With HSE06 hybrid DFT, we obtain for F on O's site in rutile TiO2 in P42/mnm (charge 0, spin 1/2, about Cs symmetry, nucleus: Ti with 5 O at 1.98 to 2.04 Å and 1 F at 2.08 Å, with the most spin) (remark: hardly checked against measurements for such a metal; much of the isotropic part may be the PAW potential's error; the orbital term is left out, and may be large) a ⁴⁷Ti isotropic hyperfine coupling constant of 34.7 MHz.